Within transition-state theory on r2SCAN+rVV10, the reaction O-Ni(iPr-amd)* + H2S → O-Ni(SH)* + HiPr-amd (co-reactant's ligand exchange; following O-H* + Ni(iPr-amd)2 → O-Ni(iPr-amd)* + HiPr-amd; the grafted Ni is bonded to one O and one OH of the surface; iPr-amd = N,N'-diisopropylacetamidinato) on α-cristobalite SiO2(101) surface with a single-silanol density of 4.9 nm⁻² (1.63 nm² cell) (remark: this method missed its lab check on barriers; a lower path may exist; a spin crossing wasn't calculated; the products lie above the transition state; the reference surface isn't in its lowest form; the reference surface relaxed to a lower form) is found to have a log10 r (r in s⁻¹ per free site), from the gas phase at 1 Torr and 100 °C of -1.4, a log10 r (r in s⁻¹ per free site), from the gas phase at 1 Torr and 200 °C of -0.9, a log10 r (r in s⁻¹ per free site), from the gas phase at 1 Torr and 300 °C of -0.5, a log10 r (r in s⁻¹ per free site), from the gas phase at 1 Torr and 400 °C of -0.2, a log10 k (s⁻¹) for barrier crossing from the adsorbed state, 100 °C of 1.9 and a log10 k (s⁻¹) for barrier crossing from the adsorbed state, 200 °C of 4.1.